Relaxed structures from a DFT study of Zn substituting for Al at the Σ3 (111)[1-10] symmetric tilt grain boundary in CsCl-type IrAl

They can include metastable forms and reference structures, such as a clean host or a free molecule. Learned potentials proposed many of the starting structures, and made any amorphous part.

A periodic cell (Al63Ir64Zn), relaxed in r2SCAN:
128
Lattice="11.9744 0 0 0 11.9744 0 0 0 11.9744" pbc="T T T"
Ir 5.989 0.001 0.002
Ir 8.977 0.001 0.002
Ir 5.989 2.992 0.002
Ir 8.977 2.992 0.002
Ir 0 5.99 0.002
Ir 2.991 5.99 0.002
Ir 5.986 5.987 0.001
Ir 8.979 5.987 0.001
Ir 0 8.978 0.002
Ir 2.991 8.977 0.002
Ir 5.986 8.981 0.001
Ir 8.979 8.981 0.001
Zn 1.497 1.497 1.498
Al 4.472 1.497 1.497
Al 7.483 1.497 1.497
Al 10.494 1.497 1.497
Al 1.496 4.474 1.497
Al 4.488 4.489 1.497
Al 7.483 4.49 1.497
Al 10.477 4.489 1.497
Al 1.496 7.484 1.497
Al 4.489 7.484 1.497
Al 7.483 7.484 1.497
Al 10.477 7.484 1.497
Al 1.496 10.494 1.497
Al 4.488 10.479 1.497
Al 7.483 10.478 1.497
Al 10.477 10.479 1.497
Ir 5.989 0.001 2.993
Ir 8.977 0.001 2.993
Ir 3.007 3.009 3.009
Ir 5.989 2.992 2.993
Ir 8.977 2.992 2.993
Ir 11.958 3.009 3.009
Ir 0 5.99 2.993
Ir 2.992 5.99 2.993
Ir 5.986 5.987 2.994
Ir 8.979 5.987 2.994
Ir 0 8.978 2.993
Ir 2.991 8.977 2.993
Ir 5.986 8.98 2.994
Ir 8.98 8.981 2.994
Ir 3.008 11.959 3.009
Ir 11.959 11.959 3.009
Al 1.496 1.497 4.473
Al 4.488 1.497 4.49
Al 7.483 1.497 4.49
Al 10.478 1.497 4.49
Al 1.496 4.489 4.49
Al 4.487 4.487 4.488
Al 7.483 4.489 4.49
Al 10.479 4.488 4.488
Al 1.496 7.484 4.49
Al 4.488 7.484 4.49
Al 7.483 7.484 4.491
Al 10.478 7.484 4.49
Al 1.496 10.479 4.49
Al 4.487 10.48 4.488
Al 7.483 10.479 4.49
Al 10.479 10.48 4.488
Ir 0 0.001 5.991
Ir 2.991 0.001 5.991
Ir 5.986 0 5.988
Ir 8.98 0 5.988
Ir 0 2.992 5.991
Ir 2.991 2.992 5.991
Ir 5.986 2.993 5.988
Ir 8.98 2.993 5.988
Ir -0.001 5.987 5.988
Ir 2.992 5.987 5.988
Ir 5.986 5.986 5.987
Ir 8.98 5.986 5.987
Ir -0.001 8.981 5.988
Ir 2.992 8.981 5.988
Ir 5.986 8.981 5.987
Ir 8.98 8.981 5.987
Al 1.496 1.497 7.485
Al 4.489 1.497 7.485
Al 7.483 1.497 7.484
Al 10.477 1.497 7.485
Al 1.496 4.49 7.485
Al 4.488 4.489 7.484
Al 7.483 4.49 7.484
Al 10.478 4.489 7.484
Al 1.496 7.484 7.484
Al 4.489 7.484 7.484
Al 7.483 7.484 7.484
Al 10.476 7.484 7.485
Al 1.496 10.478 7.484
Al 4.488 10.479 7.484
Al 7.483 10.478 7.484
Al 10.478 10.479 7.485
Ir 0 0.001 8.978
Ir 2.991 0.001 8.978
Ir 5.986 0 8.981
Ir 8.98 0 8.981
Ir 0 2.992 8.978
Ir 2.991 2.992 8.978
Ir 5.986 2.993 8.981
Ir 8.98 2.994 8.981
Ir -0.001 5.987 8.981
Ir 2.992 5.987 8.981
Ir 5.986 5.986 8.982
Ir 8.98 5.986 8.982
Ir -0.001 8.981 8.981
Ir 2.992 8.981 8.981
Ir 5.986 8.981 8.982
Ir 8.98 8.981 8.982
Al 1.496 1.497 10.496
Al 4.488 1.497 10.479
Al 7.483 1.497 10.479
Al 10.478 1.497 10.48
Al 1.496 4.489 10.479
Al 4.487 4.488 10.481
Al 7.483 4.489 10.479
Al 10.479 4.488 10.481
Al 1.496 7.484 10.479
Al 4.488 7.484 10.479
Al 7.483 7.484 10.478
Al 10.478 7.484 10.479
Al 1.496 10.479 10.479
Al 4.487 10.48 10.481
Al 7.483 10.479 10.479
Al 10.479 10.48 10.481
Ir 3.007 3.009 11.96
Ir 11.958 3.009 11.96
Ir 3.008 11.959 11.96
Ir 11.959 11.959 11.96

A periodic cell (Al63Ir64Zn), relaxed in r2SCAN with the first 20 atoms held:
128
Lattice="8.4672 0 0 4.2336 7.3328 0 0 0 28.9184" pbc="T T T"
Al 3.175 0.611 0
Al 7.409 0.611 0
Al 5.292 4.277 0
Al 9.526 4.277 0
Ir 3.175 3.055 1.289
Ir 7.409 3.055 1.289
Ir 5.292 6.722 1.289
Ir 9.526 6.722 1.289
Al 1.058 1.833 1.959
Al 5.292 1.833 1.959
Al 3.175 5.5 1.959
Al 7.409 5.5 1.959
Al 1.058 1.833 26.959
Al 5.292 1.833 26.959
Al 3.175 5.5 26.959
Al 7.409 5.5 26.959
Ir 3.175 3.055 27.63
Ir 7.409 3.055 27.63
Ir 5.292 6.722 27.63
Ir 9.526 6.722 27.63
Ir 3.175 0.612 2.97
Ir 7.409 0.611 2.97
Ir 5.292 4.278 2.97
Ir 9.526 4.278 2.97
Al 3.176 3.056 3.786
Al 7.41 3.056 3.785
Al 5.293 6.723 3.785
Al 9.526 6.723 3.785
Ir 1.059 1.834 4.662
Ir 5.293 1.834 4.662
Ir 3.176 5.501 4.662
Ir 7.409 5.501 4.662
Al 3.176 0.613 5.492
Al 7.41 0.613 5.492
Al 5.293 4.279 5.492
Al 9.527 4.279 5.492
Ir 3.177 3.057 6.378
Ir 7.41 3.057 6.378
Ir 5.293 6.724 6.378
Ir 9.527 6.724 6.378
Al 1.061 1.835 7.232
Al 5.293 1.836 7.232
Al 3.177 5.501 7.232
Al 7.411 5.502 7.231
Ir 3.178 0.614 8.083
Ir 7.411 0.613 8.083
Ir 5.294 4.28 8.083
Ir 9.528 4.28 8.083
Al 3.178 3.058 8.975
Al 7.411 3.058 8.97
Al 5.295 6.724 8.97
Al 9.528 6.724 8.97
Ir 1.063 1.837 9.799
Ir 5.294 1.837 9.799
Ir 3.179 5.502 9.799
Ir 7.412 5.503 9.798
Al 3.179 0.613 10.678
Al 7.412 0.614 10.674
Al 5.296 4.281 10.678
Al 9.528 4.281 10.678
Ir 3.18 3.059 11.495
Ir 7.413 3.056 11.486
Ir 5.294 6.726 11.486
Ir 9.532 6.727 11.486
Al 1.07 1.841 12.512
Al 5.289 1.841 12.513
Al 3.179 5.494 12.513
Al 7.413 5.503 12.495
Ir 3.181 0.587 13.178
Ir 7.414 0.615 13.162
Ir 5.322 4.296 13.179
Ir 9.507 4.296 13.178
Al 7.422 3.039 14.459
Zn 3.185 3.062 14.459
Al 5.284 6.742 14.459
Al 9.558 6.741 14.459
Ir 3.182 0.587 15.741
Ir 5.323 4.295 15.74
Ir 9.508 4.295 15.741
Ir 7.416 0.615 15.756
Al 1.071 1.841 16.407
Al 5.29 1.841 16.406
Al 3.181 5.494 16.406
Al 7.414 5.503 16.424
Ir 3.181 3.058 17.424
Ir 7.414 3.055 17.433
Ir 5.295 6.726 17.433
Ir 9.534 6.726 17.433
Al 3.18 0.612 18.241
Al 7.413 0.614 18.245
Al 5.298 4.28 18.24
Al 9.529 4.28 18.241
Ir 1.064 1.836 19.119
Ir 5.296 1.836 19.119
Ir 3.18 5.501 19.119
Ir 7.413 5.502 19.121
Al 3.179 3.058 19.944
Al 7.413 3.058 19.949
Al 5.296 6.724 19.949
Al 9.53 6.724 19.949
Ir 3.179 0.613 20.836
Ir 7.412 0.613 20.836
Ir 5.295 4.279 20.836
Ir 9.529 4.279 20.836
Al 1.062 1.835 21.687
Al 5.295 1.835 21.687
Al 3.178 5.5 21.687
Al 7.412 5.501 21.688
Ir 3.178 3.057 22.54
Ir 7.412 3.056 22.541
Ir 5.294 6.723 22.541
Ir 9.529 6.723 22.541
Al 3.177 0.612 23.426
Al 7.411 0.612 23.427
Al 5.294 4.278 23.426
Al 9.528 4.278 23.426
Ir 1.06 1.834 24.256
Ir 5.293 1.834 24.256
Ir 3.177 5.5 24.256
Ir 7.41 5.5 24.256
Al 3.176 3.056 25.133
Al 7.41 3.056 25.134
Al 5.293 6.722 25.133
Al 9.527 6.722 25.134
Ir 3.176 0.611 25.948
Ir 7.409 0.611 25.949
Ir 5.292 4.278 25.949
Ir 9.526 4.278 25.948

A periodic cell (Al63Ir64Zn), relaxed in r2SCAN with the first 20 atoms held:
128
Lattice="8.4672 0 0 4.2336 7.3328 0 0 0 28.9184" pbc="T T T"
Al 3.175 0.611 0
Al 7.409 0.611 0
Al 5.292 4.277 0
Al 9.526 4.277 0
Ir 3.175 3.055 1.289
Ir 7.409 3.055 1.289
Ir 5.292 6.722 1.289
Ir 9.526 6.722 1.289
Al 1.058 1.833 1.959
Al 5.292 1.833 1.959
Al 3.175 5.5 1.959
Al 7.409 5.5 1.959
Al 1.058 1.833 26.959
Al 5.292 1.833 26.959
Al 3.175 5.5 26.959
Al 7.409 5.5 26.959
Ir 3.175 3.055 27.63
Ir 7.409 3.055 27.63
Ir 5.292 6.722 27.63
Ir 9.526 6.722 27.63
Ir 3.175 0.612 2.969
Ir 7.409 0.612 2.969
Ir 5.292 4.278 2.969
Ir 9.526 4.277 2.969
Al 3.176 3.056 3.786
Al 7.41 3.056 3.786
Al 5.293 6.723 3.786
Al 9.526 6.723 3.785
Ir 1.059 1.834 4.663
Ir 5.293 1.835 4.66
Ir 3.176 5.5 4.66
Ir 7.409 5.5 4.66
Al 3.176 0.613 5.492
Al 7.41 0.613 5.492
Al 5.293 4.279 5.493
Al 9.527 4.278 5.492
Ir 3.176 3.057 6.377
Ir 7.411 3.057 6.377
Ir 5.294 6.724 6.377
Ir 9.527 6.724 6.373
Al 1.06 1.835 7.241
Al 5.294 1.836 7.229
Al 3.178 5.501 7.229
Al 7.41 5.501 7.229
Ir 3.18 0.612 8.079
Ir 7.409 0.612 8.079
Ir 5.295 4.28 8.081
Ir 9.528 4.283 8.079
Al 3.177 3.058 8.973
Al 7.412 3.058 8.973
Al 5.295 6.725 8.973
Al 9.528 6.724 8.964
Ir 1.062 1.836 9.79
Ir 5.295 1.835 9.791
Ir 3.178 5.503 9.791
Ir 7.413 5.503 9.792
Al 3.17 0.619 10.679
Al 7.421 0.619 10.679
Al 5.295 4.28 10.679
Al 9.529 4.27 10.679
Ir 3.188 3.064 11.493
Ir 7.405 3.063 11.495
Ir 5.296 6.716 11.495
Ir 9.53 6.725 11.466
Al 5.296 1.838 12.487
Al 3.181 5.502 12.486
Al 7.413 5.503 12.487
Zn 1.062 1.837 12.573
Ir 3.222 0.592 13.176
Ir 7.371 0.59 13.177
Ir 5.298 4.282 13.18
Ir 9.532 4.329 13.176
Al 9.537 6.729 14.414
Al 3.19 3.064 14.451
Al 7.42 3.064 14.451
Al 5.305 6.728 14.45
Ir 3.174 0.619 15.745
Ir 7.423 0.619 15.745
Ir 9.532 4.273 15.745
Ir 5.299 4.281 15.751
Al 1.064 1.836 16.413
Al 5.297 1.835 16.416
Al 3.179 5.503 16.416
Al 7.415 5.503 16.416
Ir 3.18 3.058 17.43
Ir 7.414 3.058 17.43
Ir 5.297 6.725 17.43
Ir 9.531 6.725 17.423
Al 3.179 0.614 18.242
Al 7.413 0.614 18.242
Al 5.296 4.28 18.244
Al 9.53 4.279 18.242
Ir 1.063 1.835 19.12
Ir 5.296 1.835 19.12
Ir 3.179 5.502 19.12
Ir 7.414 5.502 19.12
Al 3.179 3.057 19.949
Al 7.413 3.057 19.949
Al 5.296 6.724 19.949
Al 9.529 6.724 19.947
Ir 3.179 0.613 20.836
Ir 7.412 0.613 20.836
Ir 5.295 4.279 20.836
Ir 9.529 4.28 20.836
Al 1.061 1.835 21.688
Al 5.295 1.834 21.688
Al 3.178 5.501 21.688
Al 7.412 5.501 21.688
Ir 3.178 3.057 22.541
Ir 7.411 3.057 22.541
Ir 5.294 6.723 22.541
Ir 9.528 6.723 22.541
Al 3.177 0.612 23.427
Al 7.411 0.612 23.427
Al 5.294 4.278 23.427
Al 9.527 4.279 23.427
Ir 1.06 1.834 24.256
Ir 5.293 1.834 24.256
Ir 3.177 5.5 24.256
Ir 7.41 5.5 24.256
Al 3.176 3.056 25.134
Al 7.41 3.056 25.134
Al 5.293 6.722 25.134
Al 9.527 6.722 25.133
Ir 3.175 0.611 25.949
Ir 7.409 0.611 25.948
Ir 5.292 4.278 25.949
Ir 9.526 4.278 25.949

A slab (Al63Ir64Zn), relaxed in r2SCAN with the first 20 atoms held:
128
Lattice="8.4672 0 0 4.2336 7.3328 0 0 0 40.12" pbc="T T F"
Al 5.289 1.839 17.598
Al 9.523 1.839 17.598
Al 7.406 5.506 17.598
Al 11.639 5.506 17.598
Ir 3.172 3.061 18.259
Ir 7.406 3.061 18.259
Ir 5.289 6.728 18.259
Ir 9.523 6.728 18.259
Al 3.172 0.617 19.563
Al 7.406 0.617 19.563
Al 5.289 4.283 19.563
Al 9.523 4.283 19.563
Ir 3.172 3.061 20.841
Ir 7.406 3.061 20.841
Ir 5.289 6.728 20.841
Ir 9.523 6.728 20.841
Al 5.289 1.839 21.519
Al 9.523 1.839 21.519
Al 7.406 5.506 21.519
Al 11.639 5.506 21.519
Ir 3.172 0.621 6.493
Ir 7.406 0.621 6.493
Ir 5.289 4.287 6.493
Ir 9.523 4.288 6.493
Al 5.289 1.842 7.07
Al 9.523 1.842 7.07
Al 7.406 5.508 7.07
Al 11.639 5.508 7.069
Ir 3.172 3.064 8.054
Ir 7.406 3.064 8.054
Ir 5.289 6.73 8.054
Ir 9.523 6.73 8.054
Al 3.172 0.619 8.881
Al 7.406 0.619 8.881
Al 5.289 4.285 8.881
Al 9.523 4.285 8.881
Ir 5.289 1.841 9.761
Ir 9.523 1.841 9.761
Ir 7.406 5.508 9.761
Ir 11.639 5.508 9.761
Al 3.172 3.063 10.567
Al 7.406 3.063 10.567
Al 5.289 6.729 10.567
Al 9.523 6.729 10.567
Ir 3.172 0.619 11.479
Ir 7.406 0.619 11.479
Ir 5.289 4.285 11.479
Ir 9.523 4.285 11.479
Al 5.289 1.84 12.321
Al 9.523 1.84 12.321
Al 7.406 5.507 12.321
Al 11.64 5.507 12.321
Ir 3.172 3.062 13.175
Ir 7.406 3.062 13.175
Ir 5.289 6.729 13.175
Ir 9.523 6.729 13.175
Al 3.172 0.618 14.06
Al 7.406 0.618 14.061
Al 5.289 4.284 14.061
Al 9.523 4.284 14.061
Ir 5.289 1.84 14.89
Ir 9.523 1.84 14.89
Ir 7.406 5.507 14.89
Ir 11.64 5.507 14.89
Al 3.172 3.062 15.764
Al 7.406 3.062 15.764
Al 5.289 6.728 15.764
Al 9.523 6.728 15.764
Ir 3.172 0.618 16.581
Ir 7.406 0.618 16.581
Ir 5.289 4.285 16.581
Ir 9.523 4.285 16.581
Ir 3.172 0.617 22.521
Ir 7.406 0.617 22.521
Ir 5.289 4.284 22.521
Ir 9.523 4.284 22.521
Al 3.172 3.06 23.34
Al 7.406 3.06 23.338
Al 5.289 6.726 23.338
Al 9.523 6.726 23.338
Ir 5.289 1.838 24.214
Ir 9.523 1.838 24.214
Ir 7.406 5.505 24.213
Ir 11.64 5.505 24.213
Al 3.172 0.616 25.048
Al 7.406 0.616 25.047
Al 5.289 4.282 25.048
Al 9.523 4.282 25.048
Ir 3.172 3.059 25.926
Ir 7.406 3.06 25.923
Ir 5.289 6.726 25.923
Ir 9.523 6.726 25.923
Al 5.289 1.837 26.792
Al 9.523 1.837 26.792
Al 7.406 5.503 26.793
Al 11.639 5.503 26.792
Ir 3.172 0.616 27.632
Ir 7.406 0.614 27.629
Ir 5.288 4.28 27.632
Ir 9.524 4.28 27.632
Al 3.172 3.059 28.522
Al 7.406 3.059 28.507
Al 5.29 6.725 28.507
Al 9.522 6.725 28.507
Ir 5.292 1.834 29.347
Ir 9.52 1.834 29.347
Ir 7.406 5.502 29.35
Ir 11.64 5.506 29.347
Al 3.172 0.614 30.258
Al 7.406 0.614 30.261
Al 5.29 4.281 30.258
Al 9.523 4.281 30.258
Ir 7.406 3.05 31.011
Ir 3.172 3.059 31.014
Ir 5.281 6.729 31.011
Ir 9.531 6.729 31.011
Al 7.406 5.504 32.144
Al 1.068 1.844 32.161
Al 5.278 1.844 32.162
Al 3.173 5.489 32.163
Ir 3.173 0.588 32.735
Ir 5.314 4.296 32.736
Ir 9.499 4.296 32.736
Ir 7.406 0.616 32.752
Al 7.407 3.053 33.616
Al 5.286 6.726 33.616
Al 9.527 6.726 33.616
Zn 3.173 3.059 33.698

A slab (Al63Ir64Zn), relaxed in r2SCAN with the first 20 atoms held:
128
Lattice="8.4672 0 0 4.2336 7.3328 0 0 0 40.12" pbc="T T F"
Al 5.289 1.839 17.598
Al 9.523 1.839 17.598
Al 7.406 5.506 17.598
Al 11.639 5.506 17.598
Ir 3.172 3.061 18.259
Ir 7.406 3.061 18.259
Ir 5.289 6.728 18.259
Ir 9.523 6.728 18.259
Al 3.172 0.617 19.563
Al 7.406 0.617 19.563
Al 5.289 4.283 19.563
Al 9.523 4.283 19.563
Ir 3.172 3.061 20.841
Ir 7.406 3.061 20.841
Ir 5.289 6.728 20.841
Ir 9.523 6.728 20.841
Al 5.289 1.839 21.519
Al 9.523 1.839 21.519
Al 7.406 5.506 21.519
Al 11.639 5.506 21.519
Zn 3.172 3.061 5.511
Ir 7.406 0.616 6.489
Ir 3.172 0.669 6.47
Ir 5.246 4.258 6.471
Ir 9.565 4.258 6.471
Al 7.406 5.506 7.012
Al 5.314 1.824 7.059
Al 9.498 1.824 7.059
Al 11.639 5.532 7.06
Ir 7.406 3.084 8.03
Ir 5.309 6.716 8.03
Ir 9.503 6.716 8.03
Ir 3.172 3.061 8.135
Al 3.172 0.61 8.883
Al 7.406 0.616 8.874
Al 5.294 4.285 8.883
Al 9.518 4.285 8.883
Ir 5.288 1.839 9.756
Ir 9.524 1.839 9.756
Ir 7.406 5.505 9.759
Ir 11.639 5.504 9.756
Al 3.172 3.06 10.614
Al 7.406 3.059 10.556
Al 5.288 6.728 10.555
Al 9.524 6.728 10.555
Ir 3.172 0.614 11.479
Ir 7.406 0.616 11.473
Ir 5.292 4.284 11.479
Ir 9.52 4.284 11.479
Al 5.292 1.837 12.319
Al 9.52 1.837 12.319
Al 7.406 5.505 12.319
Al 11.639 5.508 12.319
Ir 3.172 3.061 13.184
Ir 7.406 3.06 13.174
Ir 5.289 6.727 13.174
Ir 9.523 6.727 13.174
Al 3.172 0.615 14.061
Al 7.406 0.617 14.058
Al 5.29 4.284 14.061
Al 9.521 4.284 14.061
Ir 5.289 1.839 14.89
Ir 9.523 1.839 14.89
Ir 7.406 5.506 14.89
Ir 11.64 5.506 14.89
Al 3.172 3.061 15.768
Al 7.406 3.061 15.763
Al 5.288 6.728 15.763
Al 9.523 6.728 15.763
Ir 3.172 0.617 16.581
Ir 7.406 0.618 16.58
Ir 5.29 4.284 16.582
Ir 9.522 4.284 16.581
Ir 3.172 0.617 22.524
Ir 7.406 0.617 22.523
Ir 5.289 4.283 22.523
Ir 9.523 4.283 22.523
Al 3.172 3.06 23.343
Al 7.406 3.06 23.337
Al 5.289 6.726 23.337
Al 9.523 6.726 23.337
Ir 5.29 1.838 24.216
Ir 9.522 1.838 24.216
Ir 7.406 5.504 24.217
Ir 11.639 5.505 24.216
Al 3.172 0.618 25.047
Al 7.406 0.615 25.048
Al 5.287 4.28 25.047
Al 9.525 4.28 25.047
Ir 3.172 3.058 25.936
Ir 7.406 3.06 25.925
Ir 5.291 6.724 25.925
Ir 9.521 6.724 25.925
Al 5.287 1.837 26.79
Al 9.525 1.837 26.79
Al 7.406 5.502 26.796
Al 11.639 5.5 26.79
Ir 3.172 0.619 27.634
Ir 7.406 0.613 27.633
Ir 5.284 4.276 27.635
Ir 9.528 4.276 27.635
Al 7.406 3.06 28.498
Al 5.292 6.722 28.499
Al 9.52 6.722 28.499
Al 3.172 3.057 28.571
Ir 5.297 1.829 29.352
Ir 9.515 1.829 29.352
Ir 7.406 5.501 29.363
Ir 11.64 5.511 29.351
Al 3.172 0.618 30.242
Al 5.285 4.276 30.241
Al 9.527 4.276 30.241
Al 7.406 0.612 30.273
Ir 7.406 3.034 31.006
Ir 5.27 6.734 31.009
Ir 9.542 6.734 31.009
Ir 3.173 3.057 31.101
Al 1.082 1.851 32.127
Al 5.263 1.851 32.127
Al 3.172 5.47 32.129
Al 7.406 5.503 32.133
Ir 3.172 0.563 32.696
Ir 5.334 4.306 32.695
Ir 9.478 4.306 32.695
Ir 7.406 0.613 32.79
Al 7.406 3.06 33.576
Al 5.293 6.719 33.578
Al 9.519 6.719 33.578

A slab (Al63Ir64Zn), relaxed in r2SCAN with the first 20 atoms held:
128
Lattice="8.4672 0 0 4.2336 7.3328 0 0 0 40.12" pbc="T T F"
Al 5.289 1.839 17.598
Al 9.523 1.839 17.598
Al 7.406 5.506 17.598
Al 11.639 5.506 17.598
Ir 3.172 3.061 18.259
Ir 7.406 3.061 18.259
Ir 5.289 6.728 18.259
Ir 9.523 6.728 18.259
Al 3.172 0.617 19.563
Al 7.406 0.617 19.563
Al 5.289 4.283 19.563
Al 9.523 4.283 19.563
Ir 3.172 3.061 20.841
Ir 7.406 3.061 20.841
Ir 5.289 6.728 20.841
Ir 9.523 6.728 20.841
Al 5.289 1.839 21.519
Al 9.523 1.839 21.519
Al 7.406 5.506 21.519
Al 11.639 5.506 21.519
Ir 3.172 0.619 6.494
Ir 7.406 0.619 6.494
Ir 5.289 4.285 6.494
Ir 9.523 4.285 6.494
Al 5.289 1.839 7.069
Al 9.523 1.839 7.069
Al 7.406 5.506 7.069
Al 11.64 5.506 7.069
Ir 3.172 3.062 8.054
Ir 7.406 3.062 8.055
Ir 5.289 6.728 8.054
Ir 9.523 6.728 8.054
Al 3.172 0.617 8.881
Al 7.406 0.617 8.881
Al 5.289 4.283 8.881
Al 9.523 4.283 8.881
Ir 5.289 1.839 9.761
Ir 9.523 1.839 9.761
Ir 7.406 5.506 9.761
Ir 11.64 5.506 9.761
Al 3.172 3.061 10.567
Al 7.406 3.061 10.567
Al 5.289 6.727 10.567
Al 9.523 6.727 10.567
Ir 3.172 0.617 11.479
Ir 7.406 0.617 11.479
Ir 5.289 4.283 11.479
Ir 9.523 4.283 11.479
Al 5.289 1.839 12.321
Al 9.523 1.839 12.321
Al 7.406 5.505 12.321
Al 11.64 5.505 12.321
Ir 3.172 3.061 13.176
Ir 7.406 3.061 13.176
Ir 5.289 6.727 13.176
Ir 9.523 6.727 13.176
Al 3.172 0.617 14.061
Al 7.406 0.617 14.061
Al 5.289 4.283 14.061
Al 9.523 4.283 14.061
Ir 5.289 1.839 14.89
Ir 9.523 1.839 14.89
Ir 7.406 5.506 14.89
Ir 11.64 5.506 14.89
Al 3.172 3.061 15.764
Al 7.406 3.061 15.764
Al 5.289 6.728 15.764
Al 9.523 6.728 15.764
Ir 3.172 0.618 16.581
Ir 7.406 0.618 16.581
Ir 5.289 4.284 16.582
Ir 9.523 4.284 16.581
Ir 3.172 0.617 22.521
Ir 7.406 0.617 22.521
Ir 5.289 4.283 22.521
Ir 9.523 4.283 22.521
Al 3.172 3.059 23.339
Al 7.406 3.059 23.339
Al 5.289 6.726 23.339
Al 9.523 6.726 23.339
Ir 5.289 1.838 24.213
Ir 9.523 1.838 24.215
Ir 7.406 5.504 24.213
Ir 11.64 5.504 24.213
Al 3.172 0.615 25.048
Al 7.406 0.615 25.048
Al 5.289 4.281 25.048
Al 9.523 4.281 25.048
Ir 3.172 3.059 25.924
Ir 7.406 3.059 25.924
Ir 5.289 6.725 25.924
Ir 9.523 6.725 25.922
Al 5.289 1.836 26.791
Al 9.523 1.836 26.797
Al 7.406 5.502 26.791
Al 11.639 5.502 26.791
Ir 3.175 0.612 27.63
Ir 7.404 0.612 27.63
Ir 5.289 4.28 27.633
Ir 9.523 4.282 27.63
Al 3.172 3.058 28.511
Al 7.406 3.058 28.511
Al 5.289 6.724 28.511
Al 9.523 6.724 28.509
Ir 5.289 1.831 29.345
Ir 9.523 1.835 29.335
Ir 7.41 5.503 29.344
Ir 11.636 5.503 29.344
Al 3.165 0.618 30.267
Al 7.413 0.618 30.267
Al 5.289 4.28 30.262
Al 9.523 4.271 30.267
Ir 3.179 3.062 31.016
Ir 7.398 3.062 31.016
Ir 5.289 6.715 31.016
Ir 9.523 6.724 31.011
Al 7.407 5.503 32.149
Al 11.638 5.503 32.149
Al 5.289 1.834 32.15
Zn 9.522 1.836 32.17
Ir 3.192 0.603 32.758
Ir 7.386 0.603 32.758
Ir 5.289 4.281 32.752
Ir 9.523 4.305 32.759
Al 3.175 3.059 33.612
Al 7.403 3.059 33.612
Al 5.289 6.721 33.611
Al 9.522 6.725 33.619
